First-principles data

We ran PBEsol on beta-sodium disulfide in P6_3/mmc (ε_biax = +2% in the (0001) plane) and found that its average electron effective mass is 0.56 m_0.